perovskite phase of PbTiO3, (001) epilayer with -2% biaxial strain, sp. gr. P4mm, pseudocubic a ≤ b
functional: PBEsol on r²SCAN+rVV10 geometries
remark: not checked against measurements
mean Born effective charge Z*aa of Pb: 3.74 e
average Pb Born charge Z* parallel to b: 3.74 e
mean Pb Born charge Z* parallel to the c axis: 3.47 e
mean Born effective charge Z*aa of Ti: 6.16 e
average Ti Born charge Z* parallel to b: 6.16 e
mean Ti Born charge Z* parallel to the c axis: 5.31 e